Simulation summary

Q: What does PET-OMAD-S (machine-learned potential) give for Ca2AuP in R3m?
A: The enthalpy of formation is -0.8 eV per atom.

Q: What does RPA@r2SCAN give for TaNb2 in Cmmm, #65?
A: The enthalpy of formation is 0.0 eV per atom.

Task: estimate the DFT (PBEsol) result for Ta3Ga2 in P4/mbm, #127.
Answer: enthalpy of formation -0.3 eV per atom

Q: What does PET-MAD-S 1.6+D3(BJ) (machine-learned potential) give for PbCd4Te4Se in Imm2, #44?
A: The enthalpy of formation is -0.5 eV per atom.